Calculated properties

Q: What does r2SCAN meta-GGA give for monoclinic In2B5N4As3 [Cm]?
A: The theoretical density is 5.077 g/cm³, the average distance from each atom to its closest neighbor is 1.752 Å, the a is 20.15 Å, the unit cell dimension b is 2.719 Å, the c lattice constant is 7.142 Å and the conventional-cell β is 109.4 deg.